Al3 Au1 Pd5 in P6_3/mcm, no. 193 by r2SCAN -> calculated SOC-corrected band gap 0.00 eV
Bi1 Zr2 in I4/mmm, no. 139 by r2SCAN -> calculated SOC-corrected band gap 0.00 eV
Al1 Ir4 Sc2 Si3 in P-4m2, no. 115 by r2SCAN -> calculated SOC-corrected band gap 0.00 eV
CaPtAuIn2 in P4/nmm by r2SCAN -> calculated SOC-corrected band gap 0.00 eV
Cu1 Pt1 Se3 in C2/m, no. 12 by r2SCAN -> calculated SOC-corrected band gap 0.00 eV
Ag3 Pt1 Sn4 Sr2 in P-4m2, no. 115 by r2SCAN -> calculated SOC-corrected band gap 0.00 eV
Au1 In2 Mg6 in P-62m, no. 189 by r2SCAN -> calculated SOC-corrected band gap 0.00 eV
Ag1 Sb2 Sn1 Te4 in P2/m, no. 10 by r2SCAN+rVV10 -> calculated SOC-corrected band gap 0.00 eV